Computed values

Q: What does r2SCAN give for a H_{N} center in wurtzite aluminum nitride (-2 charge state, H relaxes to an interstitial-like position next to the vacated site) (remark: its structure depends on the supercell's size)?
A: The H displacement from the ideal lattice site is 1.33 Å.

Task: estimate the r2SCAN result for a H_{P} center in B3 aluminum phosphide (charge state +2, H relaxed off-center).
Answer: H displacement from the ideal lattice site 0.85 Å

Q: What does r2SCAN give for a H_{N} center in wurtzite gallium nitride (neutral charge state, relaxed off-site H, interstitial-vacancy-like configuration)?
A: The H displacement from the ideal lattice site is 1.18 Å.

Q: What does r2SCAN give for a H_{As} center in zinc-blende gallium arsenide (-2 charge state, H relaxes to an interstitial-like position next to the vacated site)?
A: The H displacement from the ideal lattice site is 1.16 Å.